O vacancy with 2 added H atoms near the amorphous HfO2/amorphous InGaZnO4 interface, d_int = 2.4 Å (in a-InGaZnO4, from interface #1) by HSE06 hybrid DFT (remark: one site in one model; this method missed its lab check) → isotropic In-115 hyperfine coupling of the atom with the most spin (charge state +1) 8063.3 MHz
V_O near the a-HfO2/a-InGa3Zn2O8 interface, 4.1 Å deep in the a-InGa3Zn2O8 layer measured from interface 1, bonded to 1 Ga and 2 In by HSE06 hybrid DFT (remark: one site in one model; this method missed its lab check) → isotropic In-115 hyperfine coupling of the atom with the most spin (charge state +1) 3414.7 MHz
missing O atom with F added, near the boundary of amorphous SiO2 on amorphous InGaZnO4 (model 2), d_int = 0.4 Å (in a-SiO2, from interface #1) by HSE06 hybrid DFT (remark: one site in one model; this method missed its lab check) → isotropic In-115 hyperfine coupling of the atom with the most spin (charge state 0) 9206.7 MHz
V_O with added H near the a-HfO2/a-In3GaZn2O8 interface, d_int = 0.1 Å (in a-HfO2, from interface #1) by HSE06 hybrid DFT (remark: one site in one model; the passivant doesn't stay bonded at the defect; this method missed its lab check) → isotropic In-115 hyperfine coupling of the atom with the most spin (charge state +2) 5693.5 MHz
an O vacancy with added 2 H near the interface of amorphous Al2O3 on bixbyite In2O3(001), 7.3 Å into the bixbyite In2O3 from interface 1 by HSE06 hybrid DFT (remark: one site in one model; the passivant doesn't stay bonded at the defect; this method missed its lab check) → isotropic In-115 hyperfine coupling of the atom with the most spin (charge state +3) 801.9 MHz